At the PW91 level, Rb$_4$B$_4$Se$_5$S$_7$ [P1] (remark: doubtful: it includes the strain energy of another functional's geometry) shows a ΔE$_{mix}$ vs. P21/c RbBSe$_3$ and P21/c RbBS$_3$ of -7.626 meV per atom.
At the PBEsol level, MgZn3F8 [Immm] shows a mean nearest-neighbour (NN) distance of magnesium for a coordination number of 6 of 1.999 Å.
According to r2SCAN, the (001) surface plane of HfTe$_2$ [Fd$\bar{3}$m] (14.1 Å film) has a mean distance to the closest neighbouring atom of 2.835 Å, a slab thickness between the outermost nuclei of 11.99 Å and a minimum nearest-neighbour distance of 2.759 Å.
At the PW91 level, the (11$\bar{2}$0) surface plane of TiNbN$_2$ [P$\bar{6}$m2] (7.4 Å film) (remark: doubtful: it includes the strain energy of another functional's geometry) shows a surface energy σ of 2.78 J/m2.
At the r2SCAN level, In5AlAs6 [P1] shows a lattice constant a of 4.272 Å, a lattice constant b of 7.388 Å and a length of lattice vector c of 11.28 Å.
At the MACE-MPA-0 (machine-learned potential) level, the (010) surface plane of ordered In$_{0.25}$Al$_{0.75}$As [Cm] (4.1 Å film) shows a surface energy σ of 0.53 J/m2.
At the r²SCAN+SOC level, a substitutional Ca impurity at the Y site in YRu$_2$Si$_2$ [I4/mmm] (1 in 5) (remark: doubtful: it includes the strain energy of another functional's geometry) shows an energy of substitution of 1.09 eV.
At the PBE level, the (11$\bar{2}$0) surface plane of WAlN$_2$ [P3m1] (6.0 Å film) shows a surface energy σ of 1.25 J/m2.
According to PBE, Pd substituting for Cu (16-fold site) in LuCu5 [F-43m] (1 in 20) has an electronic DOS in a window of about ±0.4 eV centered on the Fermi energy of 0.494 states/eV per atom.
According to LDA, a two-dimensional (2D) nanosheet of ordered In$_{0.5}$Ga$_{0.5}$Se [Cm] (1 layer) has a theoretical minimum direct energy gap of 1.791 eV.
At the PBE level, a film with its surfaces parallel to the (010) planes of ordered Hf$_{0.5}$Zr$_{0.5}$Si (about 11 Å thick (on the ordered crystal's own axes), with Ta for the outermost Zr) shows a theoretical band gap E$_g$ of 0.00 eV.
At the r2SCAN level, Nb$_6$BiSb [Pm$\bar{3}$] shows a cell volume per atom of 18.8 Å³ per atom.
At the PBEsol level, the (110) surface plane of ordered Sc$_{0.5}$In$_{0.5}$N [P4/mmm] (11.4 Å film) (remark: doubtful: the gap is so narrow that the bands may be crossed or inverted) shows a theoretical minimum direct energy gap of 0.557 eV.
According to WC, the (11-20) surface of HgCdSTe [P3m1] (4.4 Å film) has a VBM depth below vacuum of 5.49 eV.
At the rev-vdW-DF2 level, a substitutional Al impurity at the W site in TaWS$_3$Te [P3m1] (1 in 4) shows a lattice constant a of 3.363 Å, a length of lattice vector c of 12.65 Å, a mean distance between the dopant and its 6 nearest neighbours of 2.630 Å and a change in average atomic volume of 2.126 %.
According to PBE, ZnTa$_2$O$_6$ [C2] has a theoretical minimum direct energy gap of 4.107 eV. Measurements on ZnTa2O6 (Pbcn) find a band gap of 4.36 eV.